Simulation summary

[r²SCAN] Zn5Ag5Ca2 (#47), point defect Y_Ca (next to 10 Ag and 8 Zn), substituted fraction x = 1/4: lattice parameter a = 4.474 angstrom, unit cell dimension b = 5.303 angstrom, c lattice constant = 9.434 angstrom, average distance from the dopant site to its 18 nearest neighbors = 3.370 angstrom, lattice volume change on a per-atom basis = -0.678 %
[SevenNet-l3i5 (machine-learned potential)] (100)-oriented AuY5Se4 surface (#87), t_film = 9.0 Å: γ_surf = 0.6 J m-2
[SevenNet-0 (machine-learned potential)] InAg8 (#139): ΔE_f = 0.0 eV per atom
[OFR2] Cr5V3 (#229), neutral antisite vanadium on the Cr sublattice (next to 8 Cr), calculated in a cell of 32 atoms: D(E) averaged from about 0.4 eV below to about 0.4 eV above E_F = 0.866 states/eV per atom